DFT results

## cubic strontium hexafluorogermanate in Fm-3m
WC results
computed smallest direct gap: 6.457 eV

## Al6NP5 in Pmm2
GFN1-xTB (tight binding) results
elastic Debye temperature: 492.0 K

## tetragonal Al8CoSc2 in P4/mmm
DFT-r2SCAN results
volume: 16.4 Å³ per atom

## monoclinic Mg3S2Se in Cc
SevenNet-l3i5 (machine-learned potential) results
formation energy: -1.36 eV per atom

## orthorhombic SnHgAg2S2Se2 in Fmm2, -1.2% (001) biaxial strain
DFT-HSE06 results
computed band gap: 0.67 eV

## rhombohedral Al3FeTaZr in R3m
DFT-HSE06 results
remark: without LO-TO splitting
highest zone-center phonon: 511 cm⁻¹

## trigonal MoWS3Se in P3m1
r2SCAN+D3(BJ) results
lattice constant a: 3.201 Å
lattice constant c: 12.52 Å
density: 6.800 g/cm³
mean distance to the nearest neighbour: 2.425 Å
shortest distance from W to its first shell of neighbours: 2.405 Å
longest distance from W to its first shell of neighbours: 2.519 Å

## CuAu-ordered InGaP2 in P-4m2
BEEF-vdW results
volume: 23.7 Å³ per atom